| Crystal | Space group | Case | Theory | Remark | Result |
|---|---|---|---|---|---|
| Br6 Na1 Rb2 Sc1 | I4/m, tetragonal | neutral hydrogen in an interstitial position (H$_{i}$), 30-atom simulation cell, with respect to the elemental phases | LDA | doubtful: it includes the strain energy of another functional's geometry | E$_{form}$ 2.3 eV |
| Bi1 Fe1 O4 | Cmmm, orthorhombic | - | PBEsol | - | electronic DOS in a window of about ±0.4 eV centered on the Fermi energy 0.452 states/eV per atom; spin polarisation in the vicinity of the Fermi level -42.37 %; highest spin moment of any atom 2.201 μ_B |
| Co2HfSi2 | I4/mmm | Au substituting for Si, 1 in 10 | OFR2 | - | electronic DOS in a window of about ±0.4 eV centered on the Fermi energy 0.569 states/eV per atom |
| Fe1 O4 S1(100) slab | Pmn2$_{1}$, orthorhombic | 11.9-Å-thick slab | GAM | not the ground state | magnetic moment per atom 0.7 μB/atom |
| CaMg2CdTe4 | I4/mmm | - | LDA | - | heat of formation -0.9 eV/atom |
| Ga1 In2 P2 Sb1 | Imm2, orthorhombic | silicon replacing gallium (Si$_{Ga}$), 1 out of 5 | r2SCAN | doubtful | substitution energy E$_{sub}$ 1.5 eV |
| Cu1 Ge1 S7 Y3 | P6$_{3}$, hexagonal | phosphorus replacing sulfur (P$_{S}$) (site 3 of 3), 1 out of 14 | HSE06 | - | lattice parameter a 9.834 Å; lattice constant c 5.801 Å; average distance from the dopant atom to the nearest neighboring atom 2.218 Å; ΔV/V (per-atom volumes) 0.314 % |
| Co1 Ni1(100) slab | Pnma, orthorhombic | 8.5-Å-thick slab | HSE06 | - | magnetic moment per atom 1.4 μB/atom |
| Nb1 Rh1 Ru1 Sc1(110) slab | F-43m, cubic | 8.9-Å-thick slab | LDA | - | electronic DOS in a window of about ±0.2 eV centered on the Fermi energy 0.680 states/eV per atom |
| KRbSn2SO2 | C2/m | - | LDA | - | hole eff. mass (directional harmonic avg.) 0.127 m_0 |
| Li3 P1 Te4 | Pmn2$_{1}$, orthorhombic | - | BLYP | - | heat of formation -0.6 eV/atom |
| La3 Mn2 N5(010) slab | Immm, orthorhombic | 3.7-Å-thick slab | r2SCAN | not the ground state | electronic DOS in a window of about ±0.2 eV centered on the Fermi energy 0.328 states/eV per atom; spin polarisation in the vicinity of the Fermi level 41.09 %; highest spin moment of any atom 2.755 μ_B |
| Mn5 Mo1 V4 | P4/mmm, tetragonal | - | r2SCAN | - | V/N 12 Å³/atom |
| Ca1 Ir1 O4(010) slab | P2$_{1}$/c, monoclinic | 5.1-Å-thick slab | r2SCAN | - | magnetic moment per atom 0.2 μB/atom |
| Au1 Cu5 Sn6 | R-3, rhombohedral | indium replacing tin (In$_{Sn}$), 1 out of 12 | optB88-vdW | - | electronic DOS in a window of about ±0.4 eV centered on the Fermi energy 0.328 states/eV per atom |
| SrIrGe3 | I4mm | (100) surface, 6.7 Å film | HSE06 | doubtful: it includes the strain energy of another functional's geometry | surface energy γ 1.0 J m-2 |
| C3 Nb2 Ta3 Ti1 | P3m1, trigonal | - | MS-PBEl | - | electronic DOS in a window of about ±0.4 eV centered on the Fermi energy 0.495 states/eV per atom |
| Br1 H1 K2 O1(100) slab | P2$_{1}$/m, monoclinic | 19.0-Å-thick slab | PBEsol | - | surface energy γ 0.2 J m-2 |
| hcp Al | P63/mmc | Nb substituting for Al, 3.12% Nb | HSE06 | doubtful: the k-mesh, or the interpolation on it, may be too coarse | electronic DOS in a window of about ±0.4 eV centered on the Fermi energy 0.295 states/eV per atom |
| Ca2 In1 Pd4 Sn1 | P-3m1, trigonal | - | SevenNet-l3i5 (machine-learned potential) | without LO-TO splitting | highest-frequency Γ mode without LO–TO splitting 180 1/cm |
| Zr5ScSn2 | I4/mmm | - | r2SCAN | - | V/N 22 Å³/atom |
| rocksaline MgMoN$_{2}$(11-20) slab | - | 7.2-Å-thick slab | MS1 | - | IP 3.5 eV |
| Al1 As1 Ga3 P3 | Pm, monoclinic | - | vdW-DF-C09 | doubtful: it includes the strain energy of another functional's geometry | heat of formation -0.4 eV/atom |
| Mo1 Se4 Ta1 | - | chlorine replacing selenium (Cl$_{Se}$) (next to 3 Ta) in a sheet, 1 out of 24 | r2SCAN+SOC | doubtful: it includes the strain energy of another functional's geometry | substitution energy E$_{sub}$ -0.6 eV |